* InGaAlAs3 in P63mc, (10-10) surface, 10.6 Å film: LDA (remark: doubtful: it includes the strain energy of another functional's geometry) surface energy 0.63 J/m²
* β-Sn3N4, (0001) surface plane, 5.2 Å slab: PBE work function 5.50 eV